{"formula": "Ru (hcp) sigma-7 (21-30)[0001] symmetric tilt boundary containing Mo", "case": "1 solute atom per 0.61 nm²", "xc": "DFT-r2SCAN", "remark": "this method missed its lab check", "ΔE_seg for the most stable segregation site, bulk Ru substitutional reference (negative = attractive) [eV]": -0.41}
{"formula": "amorphous In-Ga-Zn-O (In:Ga:Zn = 1:3:2)", "case": "Ga atom (with a share of the trapped electrons; neighbours O at 1.85, 1.88 and 1.98 Å; nearest metal Ga at 2.40 Å; 5.26 Å from the defect) at interstitial H (charge -1; as a hydroxyl; nearest metals Zn at 2.6 Å, In at 2.6 Å, In at 2.7 Å, Ga at 3.0 Å and Ga at 3.1 Å)", "xc": "LAK on r2SCAN geometries", "remark": "such values missed their lab check; a learned potential made the glass; metals trap two of the electrons, and in HSE06 such forms are almost never as stable as charge +1", "C_Q(⁷¹Ga) [MHz]": -24.8, "electric field gradient asymmetry parameter": 0.74}
{"formula": "amorphous In-Ga-O (In:Ga = 3:1) containing one interstitial N2 molecule", "case": "site next to a void, relaxing at q = 0 to an N2 molecule with one N–In bond of 2.40 Å and no metal bond on the other N, Fermi level at the CBM, referenced to gas-phase N2", "xc": "HSE06 (relaxed in HSE06)", "remark": "a learned potential made the glass; not checked against measurements; without dispersion; one site in one model; includes a lasting rearrangement of the glass", "defect formation energy E^f[X^q] for q = 0 [eV]": 1.85}
{"formula": "cubic IrAl", "sg": "Pm-3m", "case": "Ir randomly substituted for Al, 6% of Al sites, equivalent to 2.8 per 100 total lattice sites", "xc": "r2SCAN on PBEsol geometries", "remark": "a cell changed shape, which a film might not allow", "N(E_F) [states/(eV atom)]": 0.24}
{"formula": "the reaction cyclo[C(CHCH)CHCHCHCHCH]* → cyclo[C(CCH)CHCHCHCHCH]* + H* on Mo(110)", "xc": "RPBE//rev-vdW-DF2", "activation barrier relative to the adsorbed reactant [eV]": 0.51}
{"formula": "perovskite SrTiO3 with 1 Y substituting for Ti and 1 H interstitial per 4 formula units", "case": "stress-free P1 structure, lowest-energy arrangement identified", "xc": "r2SCAN+rVV10", "remark": "not checked against measurements", "Ti effective coordination number": 5.3, "Δr_max(Ti) from the ideal site [Å]": 0.25, "avg. bond distance for Y [Å]": 2.218, "shortest Y bond length [Å]": 2.187, "Y effective coordination number": 6, "Δr_max(Y) from the ideal site [Å]": 0.07}
{"formula": "Cl atom adsorbed on the Si-terminated (112) surface of tetragonal WSi2", "xc": "detailed balance with unit sticking on rev-vdW-DF2", "remark": "this method missed its lab check on binding energies", "log10 of the thermal desorption rate constant k_des in s⁻¹ at 200 °C": -26.1, "log10 of the thermal desorption rate constant k_des in s⁻¹ at 300 °C": -19.1, "log10 of the thermal desorption rate constant k_des in s⁻¹ at 400 °C": -14.2}
{"formula": "gas-phase ligand exchange between MoCl5 and Al(CH3)3 to form Mo(CH3)Cl4 and Al(CH3)2Cl", "xc": "PBE0-D3(BJ)//ωB97X-D3(BJ)", "remark": "not checked against measurements", "enthalpy change of the reaction at 298 K [kJ/mol]": -90.3}
{"formula": "3-layer MoSe2 slab with the stacking sequence AbA BcB AbA", "case": "stacking order: bottom → top, anions: uppercase", "xc": "rev-vdW-DF2 with spin-orbit coupling", "remark": "not checked against measurements", "layer-projected weight of the conduction band minimum (CBM) on layer 2 from the bottom [%]": 42, "layer-projected weight of the conduction band minimum (CBM) on layer 3 from the bottom [%]": 29}
{"formula": "aqueous Si–N bond cleavage by OH⁻ at a SiF-NH corner site of the Si4(NH)6 cage model of silicon nitride (other corners H-terminated)", "case": "3 additional explicit water molecules, 1 M etchant, associative mechanism", "xc": "B3LYP-D4/C-PCM", "remark": "this method missed its lab check; ωB97M-V's Si-N barriers are far below those from measured etch rates", "free energy difference at 25 °C between the two points that fix the ωB97M-V barrier (upper minus lower) [kJ/mol]": 50.5}
{"formula": "HCHO_ads on copper (111)", "xc": "rev-vdW-DF2", "minimum adsorbate–surface C–Cu distance [Å]": 2.08, "minimum adsorbate–surface O–Cu distance [Å]": 2.08, "length of the C–H bond in the adsorbed state [Å]": 1.10, "length of the C–O bond in the adsorbed state [Å]": 1.33}
{"formula": "dimerized Si(100) (2×1) with a monolayer of H, one on each dimer atom", "case": "surface Si atom (bonded to H and 2 Si, and to O of the adsorbate; level with the adsorbate-free surface's top heavy atom) beside reacted SOCl2 (split into ClOS (on Si) and Cl (on Si)), adsorbed at an areal density of 0.85/nm²", "xc": "r2SCAN on r2SCAN+rVV10 geometries", "remark": "other products may be lower", "Si Bader charge (ground state) [e]": 1.34, "atoms-in-molecules (AIM) charge on Si with the core vacancy present and its charge counted [e]": 0.39}
{"formula": "α-cristobalite SiO2(101) with 4.9 single silanols per nm²", "case": "O atom (in C4H10AlO; bonded to C and Al; accepting an H bond from O) of the adsorbed product of the step O-H* + AlMe2(OiPr) → O-AlMe(OiPr)* + CH4, coverage 0.61 per nm²", "xc": "PBEsol ΔSCF on r2SCAN+rVV10 geometries", "remark": "its lab check passed, but had no case like this; the product may have lower forms", "O 1s binding energy (referenced to the vacuum level of the adsorbate-free surface, calibrated to one measured line) [eV]": 536.85, "O 1s core-level shift with respect to the substrate line [eV]": -1.09}
{"formula": "hydrogenated amorphous silicon nitride (SiN:H) with 20% H (modelled as Si44N62H26)", "case": "reaction Si-H + HBr → Si-Br + H2 of one molecule with one Si-H bond, at one 1.48 Å bond picked as typical, with the attacked Si bonded to 2 H and 2 N, and the leaving H to 1 Si", "xc": "transition-state theory on r2SCAN+rVV10", "remark": "not checked against measurements; the glass is a bond-switching model; other bonds change too; no tunnelling or back reaction", "decadic logarithm of the kinetic prefactor in s⁻¹ with the zero-point vibrational term at 25 °C": 13.1, "log10(k/s⁻¹) at 400 °C, with the molecule already next to the bond": 12.1, "log₁₀ k_eff (effective rate per bond in s⁻¹, equilibrium with 1 bar gas, 400 °C)": -9.4, "decadic logarithm of the kinetic prefactor in s⁻¹ with the zero-point vibrational term at 400 °C": 13.1, "log10(k/s⁻¹) at 900 °C, with the molecule already next to the bond": 12.5, "log₁₀ k_eff (effective rate per bond in s⁻¹, equilibrium with 1 bar gas, 900 °C)": -3.2}
{"formula": "SiH(NMe2)3 adsorbed on amorphous HfO2 with 6.7 OH per nm²", "case": "adsorbed without dissociation, 0.84/nm²", "xc": "ωB97M-V//r2SCAN+rVV10", "remark": "not checked against measurements; one small patch, and a learned potential made the glass", "ΔE_ads (negative means binding) [eV]": -1.31}
{"formula": "aqueous [Hf(C2O4)(OH)4]²⁻", "case": "distorted octahedral, singlet, ligand bound by 2 carboxyl O; ligand, in any protonation state: oxalate", "xc": "B3LYP-D4/C-PCM with no outer waters", "maximum harmonic frequency ω_max [cm^-1]": 3848}